Calculated properties

Cu2La3Sn2 (space group Immm)
functional: DFT-r2SCAN
DOS at E_F with SOC: 0.58 per eV per atom

Bi2Y5Zn (space group Pnma)
functional: r2SCAN+rVV10
DOS at E_F with SOC: 0.44 per eV per atom

Yb3GaC (space group Pm-3m)
functional: DFT-r2SCAN
DOS at E_F with SOC: 3.07 per eV per atom

MgPt2YZn2 (space group P-3m1)
functional: DFT-r2SCAN
DOS at E_F with SOC: 0.32 per eV per atom
E_coh (SOC): 4.00 eV per atom

Au7BiIn2 (space group Cmmm)
functional: DFT-r2SCAN
DOS at E_F with SOC: 0.36 per eV per atom

PdSn8Sr2 (space group P4/mmm)
functional: DFT-r2SCAN
DOS at E_F with SOC: 0.37 per eV per atom

CoPt2Ti (space group P4/mmm)
functional: DFT-r2SCAN
DOS at E_F with SOC: 0.24 per eV per atom
E_coh (SOC): 5.64 eV per atom

Br8Np2Tl (space group P-1)
functional: r2SCAN+rVV10
DOS at E_F with SOC: 0.46 per eV per atom

Sr5Ga5Bi (space group P-6m2)
functional: DFT-r2SCAN
DOS at E_F with SOC: 0.14 per eV per atom

As3Ba2Hf (space group Cmcm)
functional: r2SCAN+rVV10
DOS at E_F with SOC: 0.17 per eV per atom

CoTa2V3 (space group R-3m)
functional: DFT-r2SCAN
DOS at E_F with SOC: 0.76 per eV per atom
E_coh (SOC): 5.76 eV per atom

Ta2Co5AlB2 (space group P4/mbm)
functional: DFT-r2SCAN
DOS at E_F with SOC: 0.50 per eV per atom
E_coh (SOC): 5.87 eV per atom